Calculated properties

compound & space group & functional & formation energy from the elements [eV/atom] \\
\hline
V2Ni9As & P4/mmm & DFT-r2SCAN & -0.16 \\